Computed values

According to PBEsol, a neutral Cu-on-Ta antisite defect in TaCuGaAl in Pmmm (32-site supercell) has a density of electronic states g(E) within roughly 0.4 eV on either side of the Fermi level of 0.295 states/eV per atom.

According to HISS, ordered Sr0.5Ca1.5ScAg4Ge3 in Fmm2 has a density of electronic states g(E) within roughly 0.4 eV on either side of the Fermi level of 0.330 states/eV per atom.

According to HSEsol, a neutral Ni-on-Pd antisite defect (next to 2 Co, 4 Fe, 4 Ni and 2 Pd) in Fe3CoPd2Ni6 in Pm (24-site supercell) has a density of electronic states g(E) within roughly 0.4 eV on either side of the Fermi level of 0.218 states/eV per atom, a spin polarization near the Fermi level of -12.61 %, a total spin moment ms of the cell of 34.95 μ_B and a maximum atom-resolved spin moment of 3.555 μ_B.

According to r²SCAN, Co-site Ga in Co2HfSi2 in I4/mmm (1 out of 10) has a density of electronic states g(E) within roughly 0.4 eV on either side of the Fermi level of 0.499 states/eV per atom.

According to r²SCAN, Nb3TaVN5 in Cm has a density of electronic states g(E) within roughly 0.4 eV on either side of the Fermi level of 0.148 states/eV per atom and a mixing energy relative to Nb3V2N5 and Nb3Ta2N5 in the Cm structure of 8.432 meV/atom.

According to HSE06, CuInGe2O6 in R3 has a density of electronic states g(E) within roughly 0.4 eV on either side of the Fermi level of 0.436 states/eV per atom.

At the r²SCAN level, Sr2MgGa2As4 in C2/m shows a density of electronic states g(E) within roughly 0.4 eV on either side of the Fermi level of 0.115 states/eV per atom.

According to HSE06, Rh-site In in Ti2Rh in I4/mmm (20% In-doped) has a density of electronic states g(E) within roughly 0.4 eV on either side of the Fermi level of 0.434 states/eV per atom.

According to HSE12, a neutral vacancy on the vanadium sublattice in NbVW2 in F-43m (32-site supercell) has a density of electronic states g(E) within roughly 0.4 eV on either side of the Fermi level of 0.630 states/eV per atom.

At the r2SCAN+SOC level, Ga-site Al in HfZr2Ga2 in P4/mbm (1 out of 12) shows a density of electronic states g(E) within roughly 0.4 eV on either side of the Fermi level of 0.969 states/eV per atom.

At the r²SCAN level, a neutral vacancy on the O sublattice in Sc3NbO in Pm-3m (40-site supercell) shows a density of electronic states g(E) within roughly 0.4 eV on either side of the Fermi level of 1.026 states/eV per atom.

At the LDA level, CuAl2-type Ta2Ni shows a density of electronic states g(E) within roughly 0.4 eV on either side of the Fermi level of 0.939 states/eV per atom.

At the PBEsol level, CoNi2Cu4 in Immm shows a density of electronic states g(E) within roughly 0.4 eV on either side of the Fermi level of 0.956 states/eV per atom, a spin polarization near the Fermi level of -45.86 % and a maximum atom-resolved spin moment of 1.655 μ_B.

According to HSE06, In substituting for Sn in PtPd9Sn2 in P4/mmm (1 in 4) has a density of electronic states g(E) within roughly 0.4 eV on either side of the Fermi level of 0.520 states/eV per atom.

According to HLE17, Ba2S in P4/nmm has a density of electronic states g(E) within roughly 0.4 eV on either side of the Fermi level of 0.855 states/eV per atom.

At the HSE06 level, TiNbCN in P-6m2 shows a density of electronic states g(E) within roughly 0.4 eV on either side of the Fermi level of 0.394 states/eV per atom.

According to LDA, a neutral vacancy on the Ni sublattice (next to 3 In, 5 Ni and 3 Sn) in Ni6In2SnSb in P-6m2 (30-site supercell) has a density of electronic states g(E) within roughly 0.4 eV on either side of the Fermi level of 0.653 states/eV per atom.

According to r²SCAN, W-site Cr in TaWMoP3 in R3 (1 out of 4) has a density of electronic states g(E) within roughly 0.4 eV on either side of the Fermi level of 0.461 states/eV per atom.

According to LDA, Ga substituting for Hg in HgGeTe in P3m1 (11.1% Ga) has a density of electronic states g(E) within roughly 0.4 eV on either side of the Fermi level of 0.296 states/eV per atom.

According to HSE06, a neutral vacancy on the Ga sublattice in Ba3In3Ga2 in P63/mmc (32-site supercell) has a density of electronic states g(E) within roughly 0.4 eV on either side of the Fermi level of 0.420 states/eV per atom.

At the HISS level, Ti4AuC2Sb in P-6m2 shows a density of electronic states g(E) within roughly 0.4 eV on either side of the Fermi level of 0.423 states/eV per atom.

At the SOGGA level, Zn-site In in Sc4Co3Zn in P4/mmm (1 out of 4) shows a density of electronic states g(E) within roughly 0.4 eV on either side of the Fermi level of 0.614 states/eV per atom, a spin polarization near the Fermi level of 6.94 %, a total spin moment ms of the cell of 3.092 μ_B and a maximum atom-resolved spin moment of 0.568 μ_B.

According to OFR2, Co5Al2Ga4 in Imm2 has a density of electronic states g(E) within roughly 0.4 eV on either side of the Fermi level of 0.483 states/eV per atom.

According to HISS, a neutral vacancy on the Ge sublattice (site 1 of 3) in Sr2MgPd3Ge4 in P-4m2 (30-site supercell) has a density of electronic states g(E) within roughly 0.4 eV on either side of the Fermi level of 0.391 states/eV per atom.

At the r²SCAN level, Pt substituting for Cu in Ti5Cu in Cmmm (1 in 6) shows a density of electronic states g(E) within roughly 0.4 eV on either side of the Fermi level of 1.351 states/eV per atom.

At the r²SCAN level, Pd-site Au (next to 3 Ir and 9 Pd) in Ir2Pd3 in R-3m (1 out of 21) shows a density of electronic states g(E) within roughly 0.4 eV on either side of the Fermi level of 1.176 states/eV per atom.

At the optB88-vdW level, Re substituting for Cu (site 2 of 2) in Cu3SbSe4 in I-42m (1 in 12) shows a density of electronic states g(E) within roughly 0.4 eV on either side of the Fermi level of 0.422 states/eV per atom.

At the HISS level, Ca2InBiN in P4/mmm shows a density of electronic states g(E) within roughly 0.4 eV on either side of the Fermi level of 0.157 states/eV per atom.

At the HSE06 level, Si-site Pb in linzhiite (iron disilicide) (1 out of 16) shows a density of electronic states g(E) within roughly 0.4 eV on either side of the Fermi level of 0.283 states/eV per atom.

According to HSE06, Ni-site Fe in Sc3PdNi2 in P4/mmm (1 out of 8) has a density of electronic states g(E) within roughly 0.4 eV on either side of the Fermi level of 0.484 states/eV per atom.

At the optPBE-vdW level, a neutral Ni-on-Ga antisite in TaNi6Ga in P4/mmm (32-atom cell) shows a density of electronic states g(E) within roughly 0.4 eV on either side of the Fermi level of 0.761 states/eV per atom, a spin polarization near the Fermi level of -3.97 %, a total spin moment ms of the cell of 0.384 μ_B and a maximum atom-resolved spin moment of 0.218 μ_B.

At the r²SCAN level, Re-site Tc in double perovskite Ba2CaReO6 in I4/m (1 out of 4) (remark: doubtful) shows a density of electronic states g(E) within roughly 0.4 eV on either side of the Fermi level of 0.461 states/eV per atom.